Calculated properties

| formula | symmetry | system | functional | remark | kinetic energy of the struck atom (at 435.34 fs) [eV] | kinetic energy of the struck atom (at 650.77 fs) [eV] | kinetic energy of the struck atom (at 976.09 fs) [eV] |
|---|---|---|---|---|---|---|---|
| indium(III) phosphide | F-43m, cubic | struck P lattice atom, individual trajectory, 144-atom cell, T = 0 K, struck atom bound to 4 In atoms and given 17.2 eV of kinetic energy, directed about 3° from [-1-1-1] and 3° from the direction of a bonding partner, In atom 2.5 Å forward along the recoil axis at a lateral offset of 0.1 Å | r2SCAN molecular dynamics | may be off, as a trajectory didn't conserve energy well | 0.06 | 0.96 | 0.22 |